Simulation summary

Hf(NH)Cl2* → Hf(NH)Cl* + Cl* on Hf/N-terminated HfN(100) / rev-vdW-DF2 / Hf–Cl distance in the transition state, breaking bond 3.47 Å / imaginary frequency of the transition state (magnitude, rigid slab) 71 cm^-1 / total net Bader charge of the adsorbed species in the TS geometry -1.16 e / ΔE_ZPE‡ for the forward reaction -0.01 eV